Calculated properties

Q: What does HSE06 give for a Si dangling bond back-bonded to three C atoms near the SiO2/4H-SiC(11-20) interface (0.8 Å into the 4H-SiC from interface 1) (remark: one site in one model; this method failed its lab check)?
A: The Hubbard U of the defect level, U_eff, with q = 0 as the middle charge state is 1.25 eV.

Q: What does r²SCAN give for nitrogen substituting for oxygen in amorphous indium gallium zinc oxide (In:Ga:Zn = 2:1:2) (at an O site originally bonded to Zn at 2.03 Å, Zn at 2.08 Å, In at 2.11 Å, In at 2.25 Å) (remark: a learned potential made the glass; not checked against measurements, and a related check on crystals missed; a single hole may be bound too weakly; one site in one model; in a larger cell the conduction band may take its electrons)?
A: The effective Hubbard correlation energy U of the defect is 0.07 eV.

Task: estimate the HISS result for an O vacancy near the interface of SiO2 on Si(001) under 1.5% biaxial tension (2.7 Å into the amorphous SiO2 from interface 1, at a site bonded to 2 Si) (remark: one site in one model; not converged with the cell's size; the same calculation in HSE06 missed its lab check).
Answer: Hubbard U of the defect level, U_eff, with q = +1 as the middle charge state -2.96 eV

Q: What does HISS give for O interstitial near the amorphous HfO2/amorphous In3GaZn2O8 interface (0.9 Å into the amorphous HfO2 from interface 1, bonded to 2 Hf + 1 O at charge +1, bonded to 1 Hf + 1 In + 1 Zn at charge -2) (remark: one site in one model; the same calculation in HSE06 missed its lab check)?
A: The Hubbard U of the defect level, U_eff, with q = 0 as the middle charge state is 1.00 eV and the Hubbard U of the defect level, U_eff, with q = -1 as the middle charge state is -0.91 eV.

Task: estimate the DD-PBE0 result for interstitial O in amorphous In-Ga-Zn oxide (In:Ga:Zn = 5:1:6) (at a site where it rests at charge 0 as a peroxide ion, with O bonded to Zn at 2.15 Å, In at 2.26 Å, Zn at 2.45 Å, and O bonded to Zn at 2.01 Å, In at 2.23 Å, Ga at 2.32 Å) (remark: a learned potential made the glass; not checked against measurements, and a related check on crystals missed; a single hole may be bound too weakly; one site in one model; includes a lasting rearrangement of the glass).
Answer: effective Hubbard correlation energy U of the defect -1.36 eV

Task: estimate the DD-PBE0 result for N_O in a-InGaZnO4 (at an O site originally bonded to Zn at 1.97 Å, In at 2.06 Å, In at 2.20 Å, In at 2.21 Å) (remark: a learned potential made the glass; not checked against measurements, and a related check on crystals missed; a single hole may be bound too weakly; one site in one model).
Answer: effective Hubbard correlation energy U of the defect 0.60 eV

Q: What does r²SCAN give for interstitial O2 in amorphous In-Zn-O (In:Zn = 1:3) (at a site beside a void where it rests at charge 0 as a triplet O2 molecule, with O bonded to Zn at 2.36 Å, and O bonded to Zn at 2.31 Å) (remark: a learned potential made the glass; not checked against measurements, and a related check on crystals missed; one site in one model; includes a lasting rearrangement of the glass)?
A: The effective Hubbard correlation energy U of the defect is 0.29 eV.

Task: estimate the HISS result for an interstitial H atom near the interface of a Si3N4 layer on Si(001) (4.3 Å into the amorphous Si3N4 from interface 2, bonded to 1 N at charge +1, bonded to 1 Si at charge -1) (remark: one site in one model; the same calculation in HSE06 missed its lab check).
Answer: Hubbard U of the defect level, U_eff, with q = 0 as the middle charge state -3.76 eV

Task: estimate the DD-PBE0 result for the N dopant at the O site of amorphous In-Zn-O with cation ratio In:Zn = 5:1 (at an O site originally bonded to Zn at 2.07 Å, In at 2.16 Å, In at 2.19 Å, In at 2.33 Å) (remark: a learned potential made the glass; not checked against measurements, and a related check on crystals missed; a single hole may be bound too weakly; one site in one model; includes a lasting rearrangement of the glass).
Answer: effective Hubbard correlation energy U of the defect -0.85 eV

Task: estimate the HSE06 result for interstitial O2 in amorphous In-Zn-O (In:Zn = 2:1) (at a site beside a void where it rests at charge 0 as a triplet O2 molecule, with O bonded to Zn at 2.33 Å, and O bonded to Zn at 2.35 Å) (remark: a learned potential made the glass; not checked against measurements, and a related check on crystals missed; one site in one model; includes a lasting rearrangement of the glass).
Answer: effective Hubbard correlation energy U of the defect 0.28 eV

Q: What does HSE06 give for vacant O site near the boundary between non-crystalline Al2O3 and non-crystalline InGaZnO4 (6.6 Å into the amorphous InGaZnO4 from interface 2, at a site bonded to 2 Ga + 1 In + 1 Zn) (remark: one site in one model; includes a wider rearrangement of the stack; not converged with the cell's size; a lower structure may be missing; this method missed its lab check)?
A: The Hubbard U of the defect level, U_eff, with q = +1 as the middle charge state is -0.51 eV.

Q: What does TASK give for a Si dangling bond back-bonded to three C atoms near the Al2O3/4H-SiC(0001) interface (0.9 Å into the 4H-SiC from interface 1, the Si face, (0001), of 4H-SiC against Al2O3) (remark: one site in one model; the same calculation in HSE06 failed its lab check)?
A: The Hubbard U of the defect level, U_eff, with q = 0 as the middle charge state is 0.92 eV.